First-principles data

r2SCAN+rVV10 shifted to the HSE06 gap gives PuY2Li3Te6 (C2/m, #12) a n (λ = 589 nm, E nearly ⊥ ab) of 2.87, a refractive index for 589 nm light polarised at an angle of 6° to the a-axis of 3.06 and a refractive index for 589 nm light polarised parallel to the b-axis of 3.12.